Calculated properties

Within r2SCAN, an O atom (bonded to 3 In and 1 Zn; 3.36 Å from the defect) at an O vacancy with one H 2.3 Å away (charge -1; as H on metal; the missing O was bonded to 1 In and 3 Zn; the metals nearest to the vacant site are In at 1.5 Å, Zn at 1.7 Å, Zn at 1.9 Å, Zn at 2.4 Å and Zn at 3.4 Å) in a-InZnO (In:Zn = 1:1) (remark: such values missed their lab check; a learned potential made the glass; it may ionize in a larger cell; metals trap two of the electrons, and in HSE06 such forms are almost never as stable as charge +1) is found to have an electric quadrupole coupling constant C_Q of the O-17 nucleus of -1.60 MHz and a η$_{Q}$ of 0.33.
Within LAK on r2SCAN geometries, an O atom (bonded to 2 In and 2 Zn; 3.14 Å from the defect) at an O vacancy (charge 0; the missing O was bonded to 2 In and 2 Zn; nearest metals Zn at 1.8 Å, In at 2.2 Å, In at 2.2 Å, Zn at 2.4 Å and Zn at 3.1 Å) in a-InZnO (In:Zn = 1:3) (remark: such values missed their lab check; a learned potential made the glass; it may ionize in a larger cell) is found to have an electric quadrupole coupling constant C_Q of the O-17 nucleus of 3.45 MHz.
An O atom (bonded to 1 Ga and 3 Zn; 2.93 Å from the defect) at an O vacancy (charge 0; the missing O was bonded to 4 Zn; nearest metals Zn at 1.7 Å, Zn at 1.8 Å, Zn at 2.0 Å, Zn at 3.1 Å and Zn at 3.3 Å) in a-GaZnO (Ga:Zn = 1:2) was studied in LAK on r2SCAN geometries (remark: such values missed their lab check; a learned potential made the glass), where its electric quadrupole coupling constant C_Q of the O-17 nucleus equals 4.00 MHz.
An O atom (bonded to 3 In and 1 Zn; 3.78 Å from the defect) at interstitial H (charge -1; as H on metal; nearest metals In at 1.8 Å, In at 1.8 Å, In at 3.2 Å, In at 3.5 Å and In at 3.6 Å) in a-InZnO (In:Zn = 2:1) was studied in LAK on r2SCAN geometries (remark: such values missed their lab check; a learned potential made the glass; usually not the lowest form at this charge; includes a lasting rearrangement of the glass; the sign means little, as η is near 1), where its electric quadrupole coupling constant C_Q of the O-17 nucleus equals 1.87 MHz.
An O atom (bonded to 1 In and 3 Zn; to 4 Zn without the defect; 2.73 Å from the defect) at an O vacancy (charge +2; the missing O was bonded to 3 In and 1 Zn; nearest metals In at 2.2 Å, Zn at 2.2 Å, In at 2.5 Å, In at 2.5 Å and Zn at 3.2 Å) in amorphous In-Zn oxide (In:Zn = 1:2) was studied in r2SCAN (remark: such values missed their lab check; a learned potential made the glass; includes a lasting rearrangement of the glass), where its electric quadrupole coupling constant C_Q of the O-17 nucleus equals 2.69 MHz and its η$_{Q}$ equals 0.38.
An O atom (bonded to 2 Ga and 1 Zn; 3.98 Å from the defect) at an O vacancy (charge 0; the missing O was bonded to 1 In and 2 Ga; nearest metals Ga at 1.3 Å, In at 1.9 Å, Ga at 2.0 Å, Zn at 3.3 Å and Ga at 3.4 Å) in amorphous multicomponent oxide with In, Ga and Zn cations in a mole ratio of 1:4:1 was studied in LAK on r2SCAN geometries (remark: such values missed their lab check; a learned potential made the glass), where its electric quadrupole coupling constant C_Q of the O-17 nucleus equals 5.32 MHz.
Within r2SCAN, an O atom (bonded to 1 In and 2 Ga; to 2 In and 1 Ga without the defect; 1.58 Å from the defect) at an O vacancy (charge +2; the missing O was bonded to 2 Ga; nearest metals Ga at 1.9 Å, Ga at 2.7 Å, Ga at 2.8 Å, In at 2.8 Å and Ga at 3.1 Å) in amorphous In-Ga oxide (In:Ga = 1:2) (remark: such values missed their lab check; a learned potential made the glass) is found to have an electric quadrupole coupling constant C_Q of the O-17 nucleus of 4.85 MHz and a η$_{Q}$ of 0.70.
An O atom (bonded to 4 Zn; 3.04 Å from the defect) at interstitial H (charge -1; as a hydroxyl; nearest metals Zn at 2.2 Å, Zn at 2.3 Å, Zn at 2.4 Å, Zn at 2.4 Å and Zn at 2.5 Å) in a-InZnO (In:Zn = 1:5) was studied in LAK on r2SCAN geometries (remark: such values missed their lab check; a learned potential made the glass; metals trap two of the electrons, and in HSE06 such forms are almost never as stable as charge +1; includes a lasting rearrangement of the glass), where its electric quadrupole coupling constant C_Q of the O-17 nucleus equals 1.80 MHz.
Within r2SCAN, an O atom (bonded to 2 Ga and 2 Zn; 3.83 Å from the defect) at an O vacancy holding one H (charge +1; as H on metal; the missing O was bonded to 3 Ga; nearest metals Ga at 1.6 Å, Ga at 1.9 Å, Ga at 3.0 Å, Ga at 3.2 Å and Ga at 3.6 Å) in amorphous Ga-Zn oxide (Ga:Zn = 5:1) (remark: such values missed their lab check; a learned potential made the glass; includes a lasting rearrangement of the glass) is found to have an electric quadrupole coupling constant C_Q of the O-17 nucleus of 4.24 MHz and a η$_{Q}$ of 0.85.
An O atom (bonded to 1 In and 2 Ga at 1.85 to 2.08 Å) in a-InGaO (In:Ga = 1:1) (quenched, defect-free, sample ID 6) was studied in LAK on r2SCAN geometries (remark: such values missed their lab check; a learned potential made the glass), where its electric quadrupole coupling constant C_Q of the O-17 nucleus equals 4.60 MHz.
An O atom (bonded to 3 In and 1 Zn; 3.21 Å from the defect) at an O vacancy with one H 4.2 Å away (charge -1; as H on metal; the missing O was bonded to 2 In and 2 Ga; the metals nearest to the vacant site are In at 1.6 Å, Zn at 1.8 Å, Ga at 1.9 Å, Ga at 3.1 Å and Ga at 3.6 Å) in amorphous multicomponent oxide with In, Ga and Zn cations in a mole ratio of 2:3:1 was studied in r2SCAN (remark: such values missed their lab check; a learned potential made the glass; it may ionize in a larger cell; metals trap two of the electrons, and in HSE06 such forms are almost never as stable as charge +1), where its electric quadrupole coupling constant C_Q of the O-17 nucleus equals -1.50 MHz and its η$_{Q}$ equals 0.56.
Within r2SCAN, an O atom (bonded to 1 In and 2 Zn; to 2 In and 2 Zn without the defect; 3.73 Å from the defect) at interstitial H (charge +1; as a hydroxyl; nearest metals In at 2.6 Å, In at 2.6 Å, Zn at 2.7 Å, Zn at 2.7 Å and In at 3.0 Å) in amorphous In-Ga-Zn oxide (In:Ga:Zn = 5:1:6) (remark: such values missed their lab check; a learned potential made the glass) is found to have an electric quadrupole coupling constant C_Q of the O-17 nucleus of 6.00 MHz and a η$_{Q}$ of 0.08.
Within LAK on r2SCAN geometries, an O atom (bonded to 3 Ga; 3.61 Å from the defect) (the higher in coupling of 2 such) at interstitial H (charge -1; as a hydroxyl; nearest metals Ga at 2.4 Å, Ga at 2.6 Å, Ga at 3.0 Å, Ga at 3.4 Å and Ga at 3.4 Å) in amorphous Ga2O3 (remark: such values missed their lab check; a learned potential made the glass; metals trap two of the electrons; includes a lasting rearrangement of the glass) is found to have an electric quadrupole coupling constant C_Q of the O-17 nucleus of 5.47 MHz.
An O atom (bonded to 2 In, 1 Ga and 1 Zn; 3.21 Å from the defect) at an O vacancy with one H 3.9 Å away (charge -1; as H on metal; the missing O was bonded to 2 Ga and 1 Zn; the metals nearest to the vacant site are Ga at 1.3 Å, Ga at 2.1 Å, In at 2.1 Å, Ga at 3.3 Å and Ga at 3.4 Å) in amorphous multicomponent oxide with In, Ga and Zn cations in a mole ratio of 1:2:1 was studied in HSE06 on r2SCAN geometries (remark: such values missed their lab check; a learned potential made the glass; metals trap two of the electrons, and in HSE06 such forms are almost never as stable as charge +1), where its electric quadrupole coupling constant C_Q of the O-17 nucleus equals -1.73 MHz.
Within HSE06 on r2SCAN geometries, an O atom (bonded to 3 In and 1 Ga; 3.89 Å from the defect) at an O vacancy holding one H (charge -1; as H on metal; the missing O was bonded to 1 In, 1 Ga and 1 Zn; nearest metals In at 1.9 Å, Ga at 2.0 Å, Zn at 2.4 Å, In at 2.5 Å and Ga at 3.0 Å) in amorphous multicomponent oxide with In, Ga and Zn cations in a mole ratio of 3:2:1 (remark: such values missed their lab check; a learned potential made the glass; it may ionize in a larger cell; metals trap two of the electrons, and in HSE06 such forms are almost never as stable as charge +1; includes a lasting rearrangement of the glass) is found to have an electric quadrupole coupling constant C_Q of the O-17 nucleus of -2.24 MHz.
Within r2SCAN, an O atom (bonded to 3 In and 1 Ga; 3.89 Å from the defect) at interstitial H (charge -1; as a hydroxyl; nearest metals In at 2.3 Å, Zn at 2.3 Å, Zn at 2.6 Å, In at 2.7 Å and In at 2.8 Å) in amorphous multicomponent oxide with In, Ga and Zn cations in a mole ratio of 3:1:1 (remark: such values missed their lab check; a learned potential made the glass; it may ionize in a larger cell; metals trap two of the electrons, and in HSE06 such forms are almost never as stable as charge +1) is found to have an electric quadrupole coupling constant C_Q of the O-17 nucleus of 2.21 MHz and a η$_{Q}$ of 0.13.